Calculations on ZnC [P-3m1] with DFT (LDA) (remark: doubtful) yield a density of states within about 0.4 eV of the Fermi level of 0.185 states/eV per atom.
Calculations on an Al substitutional in alpha-titanium [P6$_3$/mmc] (site fraction 1/36) with DFT-PBEsol yield a substitution energy of -0.94 eV.
Calculations on the (10-10) Sc$_4$Ni$_2$ZnGa surface [R-3m] (5.3 Å thin film) with hybrid DFT (HSE06) yield a work function of 3.46 eV.
With r²SCANh, we obtain for a neutral C-site vacancy (site 3 of 6) in PbSi$_2$C$_3$ [P3m1] (36-atom simulation cell) (remark: doubtful: the moment doesn't fit the electron count, so bands are partly filled on this k-mesh) a computed gap between filled and empty levels of 0.000 eV, a net spin moment of the cell of 1.485 μB and a largest spin moment on one atom of 0.143 μB.
With hybrid DFT (HSE06), we obtain for Sr2CrNbO6 [Fm-3m] (remark: not the ground state) a bulk modulus of 182 GPa.
Calculations on GaB2P3 [Imm2] with r²SCAN+SOC yield an electron effective mass of 0.32 m_e.
With mBEEF, we obtain for an ultrathin sheet of CdI$_2$ (cadmium(II) iodide) an electron affinity of 3.93 eV.
Calculations on a neutral La-site vacancy (site 1 of 3) in La$_5$YIn$_6$ [C2/m] (24-atom simulation cell) with DFT (r2SCAN) yield a largest shift of a host atom of 0.643 Å.
With HISS, we obtain for a sheet of TiS3 [Cmcm] (1 layer) an electron effective mass of 0.54 m_e.
With hybrid DFT (HSE06), we obtain for Ba$_5$Se$_2$S$_2$Te [Immm] a computed band gap of 2.63 eV.
Calculations on C at the N position (site 1 of 4) in Ta$_3$Nb$_5$N$_8$ [P-6m2] (4.17% C substitution) with LAK yield a density of states within about 0.4 eV of the Fermi level of 0.202 states/eV per atom.
With r²SCAN+SOC, we obtain for a neutral He interstitial in ZrIn6 [Fm-3m] (28-atom cell, In-rich) (remark: doubtful: it includes the strain energy of another functional's geometry) a formation energy of 0.35 eV.
Calculations on Cd at the Au position in Ti$_3$Co$_2$Au$_3$ [P-62m] (site fraction 1/9) with BEEF-vdW (remark: doubtful: it includes the strain energy of another functional's geometry) yield a substitution energy of 0.57 eV.
Calculations on Ba$_2$NiO$_4$ [I4/mmm] with OFR2 (remark: doubtful: it includes the strain energy of another functional's geometry) yield a formation energy of -2.03 eV/atom.
Calculations on a neutral Pd-site vacancy (site 1 of 5) in MgMnPd$_{14}$ [P4/mmm] (32-atom simulation cell) with r²SCAN+rVV10 (remark: doubtful) yield a net spin moment of the cell of 14.77 μB.
With DFT-PBEsol, we obtain for the (001) ZrCoSi surface [Pnma] (14.1 Å thin film) a density of states within about 0.2 eV of the Fermi level of 0.830 states/eV per atom.
Calculations on Sr$_3$AgIn [Cmcm] with r²SCAN+D3(BJ)-ATM yield a density of states within about 0.2 eV of the Fermi level of 0.808 states/eV per atom.
With hybrid DFT (HSE06), we obtain for the (110) face of Si$_2$C (disilicon carbide) [I4$_1$/amd] (8.0 Å thin film) a density of states within about 0.2 eV of the Fermi level of 0.099 states/eV per atom.
With DFT (r2SCAN), we obtain for a neutral Ni-on-Cu antisite (next to 8 Cu and 4 Ni) in Co2Ni3Cu2 [I4mm] (35-atom cell) a density of states within about 0.4 eV of the Fermi level of 0.826 states/eV per atom, a spin polarisation near the Fermi level of -63.86 %, a net spin moment of the cell of 28.8 μB and a largest spin moment on one atom of 1.983 μB.
With r²SCAN+SOC, we obtain for Ge at the As position in VMn$_2$As [Fm-3m] (site fraction 1/8) a density of states within about 0.4 eV of the Fermi level of 0.437 states/eV per atom.
Calculations on a (010)-oriented film of NiV$_2$Se$_4$ (approximately 8 Å thick, with Te on the outermost Se sites) with DFT (r2SCAN) (remark: doubtful) yield an electron affinity of 4.99 eV.
With r²SCAN+D3(BJ)-ATM, we obtain for the (11-20) Li$_2$BaSrSb$_2$ surface [P-3m1] (12.1 Å thin film) a surface energy of 0.74 J/m2.
Calculations on the (100) high-pressure uranyl oxide surface (13.0 Å thin film) with hybrid DFT (HSE06) yield an electron affinity of 4.22 eV.
Calculations on neutral antisite In on the Nb sublattice (site 2 of 2) in Nb$_4$NiInC$_2$ [P-6m2] (32-atom simulation cell) with HISS yield a density of states within about 0.4 eV of the Fermi level of 0.344 states/eV per atom.